First-principles data

Ga on Si's site near the interface of Si3N4 on the polar faces of Al0.25Ga0.75N (5.6 Å into the amorphous Si3N4 from interface 1, the metal face, (0001), of Al0.25Ga0.75N against Si3N4, at a site bonded to 4 N) was studied in DFT-HSE06 (remark: one site in one model), where its integrated spin density in charge state -1 equals 0.00 μ_B, its shortest bond length of the Ga atom, to N, charge state -1 equals 1.816 Å and its atomic charge of Ga in the intrinsic atomic orbital basis, charge state -1 equals 0.95 e. Within DFT-HSE06, DB_Ge (Ge2O back-bond configuration) with added Cl near the GeO₂/Ge(001) interface (d_int = 0.8 Å (in Ge, from interface #1)) (remark: one site in one model) is found to have an integrated spin density in charge state 0 of 0.00 μ_B, a shortest bond length of the Cl atom, to Ge, charge state 0 of 2.145 Å and an atomic charge of Cl in the intrinsic atomic orbital basis, charge state 0 of -0.22 e. an O vacancy near the interface of amorphous HfO2 on monolayer WS2 (1.6 Å into the amorphous HfO2 from interface 2, at a site bonded to 3 Hf) was studied in HSE06+D3(BJ) (remark: one site in one model), where its integrated spin density in charge state 0 equals 0.00 μ_B, its minimum hafnium–hafnium separation across the vacancy in the 0 charge state equals 3.12 Å and its peak single-atom spin from Hirshfeld population analysis, on Hf, in the 0 charge state equals -0.05 μ_B. an In vacancy near the interface of In₀.₅Ga₀.₅As strained in-plane to the InP(001) lattice (depth 3.7 Å in InP from interface 1, 4 P nearest neighbours) was studied in DFT-HSE06 (remark: one site in one model), where its integrated spin density in charge state -3 equals 0.00 μ_B and its minimum phosphorus–phosphorus separation across the vacancy in the -3 charge state equals 3.66 Å. Within DFT-r2SCAN, an extra Y atom in amorphous hydrogenated SiC (SiC:H) containing 42% H (q = +1, cell-to-cell mean) (remark: the glass is a bond-switching model) is found to have a total magnetic moment at the transition state of migration of 0.0 μ_B, a minimum Y–neighbour separation at the saddle point of the migration path of 1.95 Å and a deformation energy of the glass at the diffusion transition state of 4.14 eV. Within DFT-HSE06, an adatom of I on free-standing monolayer 2H-MoSe2 (remark: such sites, shapes and spins missed their lab check) is found to have a total magnetic moment (spin only) in charge state +1 of 0.0 μ_B, a shortest I–Se interatomic distance at charge +1 of 2.53 Å, a z(I) − z(outer atomic plane), charge state q = +1 of 2.40 Å, a net Bader charge of I in the +1 charge state of 0.09 e, a total magnetic moment (spin only) in charge state 0 of 1 μ_B and a shortest I–Se interatomic distance at charge 0 of 2.97 Å. a near-interface As vacancy at Al₂O₃ on As-terminated GaAs(001) (3.6 Å into the GaAs from interface 1, the upper As-terminated (001) face of GaAs against Al2O3, at a site bonded to 4 Ga) was studied in DFT-HSE06 (remark: one site in one model; the defect moves or rebonds away from this site), where its integrated spin density in charge state -3 equals 0.00 μ_B and its minimum gallium–gallium separation across the vacancy in the -3 charge state equals 2.46 Å. interstitial H near the HfSiO₄/Si(001) interface (0.2 Å into the amorphous HfSiO4 from interface 1, the upper (001) face of Si against HfSiO4, bonded to 1 Hf + 1 Si at charge +1, bonded to 1 Si at charge -1) was studied in DFT-HSE06 (remark: one site in one model; its rebonding leaves an atom further out short of a bond), where its integrated spin density in charge state 0 equals 1 μ_B, its shortest bond length of the H atom, to Si, charge state 0 equals 1.484 Å, its atomic charge of H in the intrinsic atomic orbital basis, charge state 0 equals -0.07 e and its peak single-atom spin from Hirshfeld population analysis, on Si, in the 0 charge state equals 0.50 μ_B. an O vacancy with added N near the interface of HfO2/SiO2 on Si0.75Ge0.25(001) strained to Si (0.1 Å into the amorphous SiO2 from interface 1, the upper (001) face of Si0.75Ge0.25 against SiO2) was studied in DFT-HSE06 (remark: one site in one model), where its integrated spin density in charge state -1 equals 0.00 μ_B, its shortest bond length of the N atom, to Si, charge state -1 equals 1.620 Å and its atomic charge of N in the intrinsic atomic orbital basis, charge state -1 equals -1.16 e. Within DFT-HSE06, an As vacancy in the interfacial region between HfO₂ and the Ga-terminated GaAs(001) substrate (distance into GaAs from interface 1 of 7.6 Å, interface 1 being the upper (001) face of GaAs with cation termination, against HfO₂, neighbours 4 Ga) (remark: one site in one model) is found to have an integrated spin density in charge state +3 of 0.00 μ_B and a minimum gallium–gallium separation across the vacancy in the +3 charge state of 4.75 Å. interstitial H near the HfO₂/Ge(001) interface (0.4 Å into the Ge from interface 2, the lower (001) face of Ge against HfO2, bonded to 1 O at charge +1, bonded to 1 O at charge -1) was studied in DFT-HSE06 (remark: one site in one model; its depth differs with its charge), where its integrated spin density in charge state +1 equals 0.00 μ_B, its shortest bond length of the H atom, to O, charge state +1 equals 0.987 Å and its atomic charge of H in the intrinsic atomic orbital basis, charge state +1 equals 0.39 e. arsenic on the gallium site near the interface of Al₂O₃ on cation-terminated In₀.₅Ga₀.₅As(001) (9.3 Å into the In0.5Ga0.5As from interface 2, the lower cation-terminated (001) face of In0.5Ga0.5As against Al2O3, at a site bonded to 4 As) was studied in DFT-HSE06 (remark: one site in one model), where its integrated spin density in charge state +1 equals 1 μ_B, its As–As bond length, the shortest bond of the As atom, in charge state +1 equals 2.540 Å, its atomic charge of As in the intrinsic atomic orbital basis, charge state +1 equals 0.25 e and its peak single-atom spin from Hirshfeld population analysis, on As, in the +1 charge state equals 0.17 μ_B. C_Hf point defect close to the interface of amorphous HfO₂ on amorphous SiO₂ (at a depth of 0.1 Å in amorphous SiO₂ from interface 2, 7-fold coordinated by O) was studied in DFT-HSE06 (remark: one site in one model), where its integrated spin density in charge state 0 equals 0.00 μ_B, its shortest bond length of the C atom, to O, charge state 0 equals 1.192 Å and its atomic charge of C in the intrinsic atomic orbital basis, charge state 0 equals 0.74 e. Within DFT-HSE06, interstitial H near the HfO₂–InAs(001) interface (In-terminated InAs) (7.1 Å into the InAs from interface 2, the lower cation-terminated (001) face of InAs against HfO2, bonded to 1 As at charge +1, bonded to 1 In at charge -1) (remark: one site in one model) is found to have an integrated spin density in charge state 0 of 1 μ_B, a shortest bond length of the H atom, to As, charge state 0 of 1.561 Å, an atomic charge of H in the intrinsic atomic orbital basis, charge state 0 of -0.02 e and a peak single-atom spin from Hirshfeld population analysis, on In, in the 0 charge state of 0.31 μ_B. O interstitial defect in the vicinity of the monoclinic ZrO₂(001)/a-SiO₂ interface (2.4 Å into the monoclinic ZrO2 from interface 1, bonded to 1 O at charge +2, bonded to 1 Si + 1 Zr at charge -2) was studied in DFT-HSE06 (remark: one site in one model; the defect moves or rebonds away from this site), where its integrated spin density in charge state -2 equals 0.00 μ_B, its shortest bond length of the O atom, to Si, charge state -2 equals 1.578 Å and its atomic charge of O in the intrinsic atomic orbital basis, charge state -2 equals -0.88 e. Within DFT-HSE06, C_i near the Al₂O₃/4H-SiC(0001) interface (4.0 Å from interface 2 on the amorphous Al₂O₃ side, C face (0001̄) of 4H-SiC, q = +2: 1 Al + 2 O bonds, q = -4: 5 Al bonds) (remark: one site in one model) is found to have an integrated spin density in charge state +1 of 1 μ_B, a shortest bond length of the C atom, to O, charge state +1 of 1.349 Å, an atomic charge of C in the intrinsic atomic orbital basis, charge state +1 of -0.03 e and a peak single-atom spin from Hirshfeld population analysis, on C, in the +1 charge state of 0.43 μ_B.